First-principles data

| compound | symmetry | case | method | remark | result |
|---|---|---|---|---|---|
| monoclinic (P21/c) Hf0.5Zr0.5O2 with Sm on 18.8% of the cation sites and compensating vacancies on 4.69% of the O sites | - | stress-free, one quasi-random Hf13Zr13Sm6O61 cell | PBEsol | not checked against measurements | mean optical permittivity 4.94 |
| surface decomposition of TiI2* to TiI* + I* on the Si termination of TiSi2(111) in the C54 phase | - | - | rev-vdW-DF2 | - | Ti-I distance in the transition state (breaking bond) 3.60 Å; magnitude of the transition state's imaginary frequency (rigid slab) 39 cm-1; net Bader charge on the adsorbate in the transition state 0.32 e; zero-point correction to the forward barrier 0.00 eV |
| gas-phase reaction BHI2 → BHI + I | - | - | a collision-limit estimate on ωB97M-V//PBE0-D3(BJ) | not checked against measurements | log10 of an upper bound on the high-pressure rate constant in s⁻¹ (200 °C) -20.6; log10 of an upper bound on the high-pressure rate constant in s⁻¹ (300 °C) -14.1; log10 of an upper bound on the high-pressure rate constant in s⁻¹ (400 °C) -9.6 |
| *TiF2 → *TiF + *F on the Si/Ti-terminated Ti5Si3(0001) facet | - | - | harmonic transition-state theory on r2SCAN+rVV10//rev-vdW-DF2 | the same calculation in rev-vdW-DF2 missed its lab check on barriers; run without spin, with rev-vdW-DF2's change with spin added; the program warned about an electronic state | log10 of the forward rate constant in s⁻¹ (200 °C) 4.6; log10 of the forward rate constant in s⁻¹ (300 °C) 6.1; log10 of the forward rate constant in s⁻¹ (400 °C) 7.1; log10 of the backward rate constant in s⁻¹ (300 °C, per site at unit coverages) 3.5 |
| Cu2O(100) with bridging OH at an areal density of 5.6/nm², standing in for copper's native oxide | - | reaction Ru(tmm)(CO)3 → Ru(tmm)(CO)2* + CO (Ru(tmm)(CO)3 = tricarbonyl(trimethylenemethane)ruthenium) at a full inhibitor layer of bis(dimethylamino)dimethylsilane (bound by SiMe2(NMe2)2 + H* → SiC4H12N* + C2H7N; 1.4 per nm²), less one molecule per cell,, 1.43 nm² surface unit cell, gas-phase pressure of 10 Pa | transition-state theory on HSE06-D3(BJ)//r2SCAN+rVV10 | not checked against measurements; an unconfirmed saddle; with estimated vibrations | Arrhenius activation energy of the reaction from the adsorbed state (250 °C) 1.52 eV; log10 of the rate constant of the reaction from the adsorbed state in s⁻¹ (250 °C) -1.7; log10 of the reverse rate constant in s⁻¹ (250 °C) 6.7; log10 of the reaction probability per collision (250 °C) -12.9 |
| amorphous indium gallium zinc oxide with an atomic ratio of In:Ga:Zn = 5:1:3 | - | Ga atom (bonded to 4 O; 3.58 Å from the defect) at an O vacancy (charge 0; the missing O was bonded to 1 Ga and 2 Zn; nearest metals Ga at 1.6 Å, Zn at 1.7 Å, Zn at 1.8 Å, In at 3.0 Å and Ga at 3.4 Å) | LAK on r2SCAN geometries | such values missed their lab check; a learned potential made the glass | quadrupole coupling C_Q of ⁷¹Ga 16.6 MHz |
| a-InGaZnO4 (cooling rate 270 K/ps) | - | O atom (neighbours Zn at 1.90 Å (which has 3 O), Zn at 2.03 Å (4 O), In at 2.15 Å (3 O), Zn at 2.19 Å (5 O); 2.53 Å from the defect) at an O vacancy (charge +1; the missing O was bonded to 1 In and 3 Zn; nearest metals In at 1.6 Å, Zn at 1.9 Å, Zn at 2.3 Å, Zn at 2.4 Å and Ga at 3.6 Å) | r2SCAN | a learned potential made the glass; this form is never the stable one in HSE06 | net s spin on the atom (in its PAW sphere) 0.005 electrons; net p spin on the atom (in its PAW sphere) 0.081 electrons |
| amorphous ternary oxide containing indium and gallium in a mole ratio of 1 to 1 | - | 12 O atoms (those within 4 Å of the defect) at an O vacancy (charge +2; the missing O was bonded to 3 In; nearest metals In at 1.9 Å, In at 2.3 Å, In at 2.4 Å, In at 3.1 Å and Ga at 3.2 Å) | r2SCAN | not checked against measurements; a learned potential made the glass; without the cell's charged background, about 0.2 eV higher per unit of positive charge | mean initial-state O 1s binding-energy shift (relative to the same atoms without the defect) 0.14 eV |
| amorphous SiO2 with 4.1 OH per nm² | - | N atom (in C6H20AlN3; bonded to H, 2 C and Al; donating an H bond to O) of reacted Al(NMe2)3 (turned into C6H20AlN3 (with H2 from the slab, on O)), coverage 0.69 per nm² | r2SCAN on r2SCAN+rVV10 geometries | one small patch, and a learned potential made the glass; the surface is metastable, as it has a lower form; other products may be lower | Bader charge of N (ground state) -1.40 e; Bader charge of N (with the core hole, counting its charge) -1.29 e; adsorbate's gain of Bader electrons with the core hole (which overstates the charge transfer) 0.11 |
| protolytic elimination of HF from RuF5 + N2H4 to form Ru(NH2NH)F4 in the gas phase | - | - | ωB97X-D3(BJ) | - | activation entropy at 298 K and 1 bar (from separated reactants, doublet path) -187.1 J/(mol K); zero-point contribution to the activation enthalpy (from separated reactants, doublet path) 0.6 kJ/mol |
| reaction H2* → 2 H* on Ir(111) precovered with 1.2 (MeCp) per nm² | - | surface cell area 1.61 nm² | optB88-vdW//rev-vdW-DF2 | the same calculation in rev-vdW-DF2 missed its lab check on clean surfaces' barriers; a stray imaginary mode, so a lower structure may lie near; the saddle is mainly another motion than the bond's breaking; the clean surface's cell may differ in width; the clean surface's value is doubtful | energy of the transition state less that on the clean surface, both relative to the gas 0.04 eV |
| AlH2(N(CH3)2) on W(110) | - | - | r2SCAN+rVV10//rev-vdW-DF2 | the same calculation in rev-vdW-DF2 missed its lab check on binding energies | harmonic free energy of adsorption at 10 Pa (200 °C) -2.54 eV; harmonic free energy of adsorption at 10 Pa (300 °C) -2.25 eV; harmonic free energy of adsorption at 10 Pa (400 °C) -1.97 eV |
| vacancy-compensated Be-doped ZrO2 in the antipolar Pbca structure, 9.38% Be on cation sites, 4.69% V_O on O sites | - | σ = 0, single SQS configuration, Zr29Be3O61 | r2SCAN+rVV10 | not checked against measurements | shortest edge of the pseudocubic cell 5.063 Å; middle edge of the pseudocubic cell 5.086 Å; longest edge of the pseudocubic cell 5.217 Å |
| tetragonal (P42/nmc) HfO2 with Al on 12.5% of the cation sites and compensating vacancies on 3.12% of the O sites, with the dopants filling adjacent cation planes in turn, normal to the polar phase's b axis | - | stress-free, Hf28Al4O62 cell | LDA | the same calculation in r2SCAN+rVV10 missed its lab check; the tetragonal cell is distorted, and is tetragonal only on average | mean static permittivity (at fixed strain) 34.9; lowest principal static permittivity (at fixed strain) 23.4; middle principal static permittivity (at fixed strain) 34.5; highest principal static permittivity (at fixed strain) 46.9 |
| Os2Al3 | I4/mmm, No. 139 | aluminum vacancy defect (VAl), Al 4e site | PBEsol + defect scattering theory | not checked against measurements; spin-orbit coupling would change it | residual resistivity in the dilute limit (averaged over directions) 50.6 μΩ cm per at.% |
| CH3C on Si-terminated t-MoSi2(112) | - | surface cell area 1.24 nm² | rev-vdW-DF2 | the surface itself rearranges; lies above a mixture of thinner and denser layers in rev-vdW-DF2 | work function (8.1 per nm²) 3.85 eV; mean Bader charge per adsorbate (8.1 per nm²) -1.72 e |